First-principles data

- amorphous InGaZnO4 (cooled at 270 K/ps), 12 non-hydroxyl O atoms (those within 4 Å of the defect) at interstitial H (charge +1; as a hydroxyl; nearest metals Zn at 2.3 Å, Zn at 2.5 Å, Ga at 2.7 Å, Ga at 3.0 Å and In at 3.0 Å): r²SCAN (remark: not checked against measurements; a learned potential made the glass; without the cell's charged background, about 0.2 eV higher per unit of positive charge) mean initial-state chemical shift in O 1s binding energy with respect to the same sites in the defect-free host 0.16 eV
- amorphous Ga-Zn oxide (Ga:Zn = 1:2), 11 non-hydroxyl O atoms (those within 4 Å of the defect) at interstitial H (charge -1; as a hydroxyl; nearest metals Ga at 2.4 Å, Ga at 2.6 Å, Zn at 2.6 Å, Zn at 2.8 Å and Zn at 3.0 Å): r²SCAN (remark: not checked against measurements; a learned potential made the glass; metals trap two of the electrons, and in HSE06 such forms are almost never as stable as charge +1; without the cell's charged background, about 0.2 eV higher per unit of positive charge) mean initial-state chemical shift in O 1s binding energy with respect to the same sites in the defect-free host -0.01 eV
- a-GaZnO (Ga:Zn = 2:1), 11 non-hydroxyl O atoms (those within 4 Å of the defect) at interstitial H (charge +1; as a hydroxyl; nearest metals Ga at 2.4 Å, Zn at 2.5 Å, Ga at 2.5 Å, Ga at 2.6 Å and Zn at 3.3 Å): r²SCAN (remark: not checked against measurements; a learned potential made the glass; without the cell's charged background, about 0.2 eV higher per unit of positive charge) mean initial-state chemical shift in O 1s binding energy with respect to the same sites in the defect-free host 0.20 eV
- a-InZnO (In:Zn = 1:5), 12 O atoms (those within 4 Å of the defect) at an O vacancy (charge 0; the missing O was bonded to 1 In and 3 Zn; nearest metals Zn at 1.7 Å, Zn at 1.7 Å, Zn at 1.7 Å, In at 2.5 Å and In at 3.4 Å): r²SCAN (remark: not checked against measurements; a learned potential made the glass) mean initial-state chemical shift in O 1s binding energy with respect to the same sites in the defect-free host 0.05 eV